Compound	Symmetry	Case	Method	Remark	Result
HfAuCu4	F-43m	-	MACE-MPA-0 (machine-learned potential)	-	lowest ω_opt(Γ) (< 0 if imaginary) 82.83 1/cm
ZnMoF₆	R3̄, No. 148	-	HISS	-	lowest ω_opt(Γ) (< 0 if imaginary) -54.36 1/cm
SnGe	C2/m, No. 12	-	PBEsol	metallic, and in good metals electrons carry most of the heat; the lattice part leaves out scattering by electrons, so may be too high	lowest ω_opt(Γ) (< 0 if imaginary) 40.16 1/cm; average lattice thermal conductivity at 300 K 15.99 W/(m·K); average κL at 300 K (isotopically pure) 16.86 W/(m·K)
Na₂MgZrTe₄	P2/m, No. 10	-	SevenNet-l3i5 (machine-learned potential)	-	lowest ω_opt(Γ) (< 0 if imaginary) 30.24 1/cm
Cr3Si-type Ti₃Pt	-	[001]–[110] shear strain: +3%	PET-OMat-S (machine-learned potential)	-	lowest ω_opt(Γ) (< 0 if imaginary) 111.0 1/cm
LaRu₂SiAs	I4mm, No. 107	(001)-plane biaxial strain: -1%	r²SCAN	-	lowest ω_opt(Γ) (< 0 if imaginary) 117.5 1/cm
magnesium gallate	Cmcm, No. 63	-	MACE-MPA-0 (machine-learned potential)	-	lowest ω_opt(Γ) (< 0 if imaginary) 30.05 1/cm
InBNAs	Amm2	-	PET-OMat-S+D3(BJ) (machine-learned potential)	-	lowest ω_opt(Γ) (< 0 if imaginary) 123.6 1/cm
ZnGa₂SiAs₄	I4̄2m, No. 121	(100)-plane biaxial strain: +2%	r²SCAN	-	lowest ω_opt(Γ) (< 0 if imaginary) 82.87 1/cm
TiMoGeC3	P3m1	-1.6% biaxial strain in the (0001) plane	r²SCAN	-	lowest ω_opt(Γ) (< 0 if imaginary) 62.30 1/cm
Zr₃SeS₅	R3, No. 146	(0001)-plane biaxial strain: +0.5%	HSE06+D3	-	lowest ω_opt(Γ) (< 0 if imaginary) 65.39 1/cm
full-Heusler TiFe₂Sn	-	[001]–[110] shear strain: +5.4%	LDA	-	lowest ω_opt(Γ) (< 0 if imaginary) 230.3 1/cm